{"formula": "Gd2Tl", "sg": "P63/mmc, no. 194", "xc": "HSE06", "theoretical band gap [eV]": 0.00}
{"formula": "Ca6As3O2", "sg": "I4/mmm", "case": "neutral As vacancy (8-fold site), 33-atom cell", "xc": "HSE06", "density of states within about 0.4 eV of the Fermi level [states/eV per atom]": 0.029}
{"formula": "(110) MgSc2In surface", "sg": "Pmmm, no. 47", "case": "7.7 Å film", "xc": "vdW-DF-cx", "work function [eV]": 3.46}
{"formula": "RbBS3", "sg": "P21/c, no. 14", "case": "cesium replacing rubidium, 1 in 8", "xc": "r2SCAN", "remark": "doubtful: the cell isn't fully relaxed", "theoretical widest gap near the Fermi level [eV]": 2.686, "theoretical gap between filled and empty levels [eV]": 2.686}
{"formula": "ordered CsMg0.5Cd0.5Sb", "sg": "P-4m2, no. 115", "xc": "M06-2X", "theoretical band gap [eV]": 2.81}
{"formula": "V2ZnN", "sg": "P63/mmc", "case": "(10-10) surface, 9.9 Å film", "xc": "PBEsol", "work function [eV]": 4.13}
{"formula": "SrCaSn", "case": "(110) film, about 11 Å thick, with Pb for the outermost Ca", "xc": "HSE06", "theoretical smallest direct gap [eV]": 0.301}
{"formula": "(100) SrCu2As2 surface", "sg": "P4/nmm, no. 129", "case": "10.6 Å film", "xc": "r²SCAN+SOC", "work function [eV]": 3.92}
{"formula": "IrCu3", "sg": "P63/mmc", "xc": "HSE06", "theoretical band gap [eV]": 0.00}
{"formula": "(11-20) MgYbGa4 surface", "sg": "P-6m2, no. 187", "case": "4.4 Å film", "xc": "r2SCAN", "density of states within about 0.2 eV of the Fermi level [states/eV per atom]": 0.778}
{"formula": "(010) GaAlBAs3 surface", "sg": "Cm, no. 8", "case": "7.5 Å film", "xc": "sX-LDA", "theoretical band gap [eV]": 1.06}
{"formula": "chalcopyrite AgGaS2", "sg": "I-42d", "case": "Pt substituting for Ag, 1 in 8", "xc": "r2SCAN", "net spin moment of the cell [μB]": 0.998, "largest spin moment on one atom [μB]": 0.534}
{"formula": "Ti2WB2", "case": "thin film exposing the (100) face, about 9 Å thick (on the ordered crystal's own axes), with Zr for the outermost Ti", "xc": "PBEsol", "mean distance to the nearest neighbour [Å]": 2.097, "height between the outermost atoms [Å]": 8.297, "distance from a replaced site to the nearest atom of the rest of the film [Å]": 2.371}
{"formula": "CoZnSb", "sg": "F-43m, no. 216", "xc": "PBEsol+DMFT", "largest lasting moment of a d shell in the paramagnet [μB]": 0.195, "largest instantaneous moment of a d shell [μB]": 1.329}
{"formula": "TiNi3Zn2", "sg": "P-3m1", "case": "(10-10) surface, 3.5 Å film", "xc": "PBEsol", "density of states within about 0.2 eV of the Fermi level [states/eV per atom]": 0.557}
{"formula": "V2CdBr6", "sg": "C2/m, no. 12", "case": "atomically thin sheet, 1 layer", "xc": "r²SCAN+D3(BJ)-ATM", "remark": "not the ground state", "magnetic moment [μB per atom]": 0.67}
{"formula": "Ti5Zn2Al", "sg": "I4/mmm, no. 139", "case": "vanadium replacing titanium (next to 4 Al and 8 Ti), 1 in 20", "xc": "LDA", "density of states within about 0.4 eV of the Fermi level [states/eV per atom]": 1.045}
{"formula": "Nb3TiC2Ge2", "sg": "P3m1, no. 156", "case": "vanadium replacing titanium, 1 in 4", "xc": "HSE06", "density of states within about 0.4 eV of the Fermi level [states/eV per atom]": 0.340}
{"formula": "FeCoPt", "sg": "I4mm", "case": "(110) surface, 7.6 Å film", "xc": "HSEsol", "theoretical band gap [eV]": 0.00}
{"formula": "Sc4Bi2O", "sg": "I4/mmm, no. 139", "xc": "r2SCAN", "remark": "doubtful: it relaxed to a cell whose proportions differ from the given one's by over 8%", "formation energy [eV per atom]": -1.38}
{"formula": "AgCd3PS6", "sg": "Cc, no. 9", "xc": "HSE06", "theoretical widest gap near the Fermi level [eV]": 2.598, "theoretical gap between filled and empty levels [eV]": 2.598}
{"formula": "ZrCrNi4", "sg": "F-43m, no. 216", "xc": "PBEsol", "remark": "not the ground state", "density of states within about 0.4 eV of the Fermi level [states/eV per atom]": 1.055, "spin polarisation near the Fermi level [%]": 11.64, "largest spin moment on one atom [μB]": 3.247}
{"formula": "CeCoSi2", "sg": "Cmcm", "case": "Ga substituting for Si (3-fold site), 1 in 16", "xc": "r2SCAN", "remark": "doubtful: two programs disagree under PBEsol", "density of states within about 0.4 eV of the Fermi level [states/eV per atom]": 1.223}
{"formula": "Y2Fe2CSi2", "sg": "C2/m, no. 12", "xc": "r2SCAN", "formation energy [eV per atom]": -0.63}